Crystal	Space group	Method	Width of hyperbolic range [eV]	Mean interband ε2 from 800 to 2500 nm
SrCoNi2	R-3m	r²SCAN	0.00	21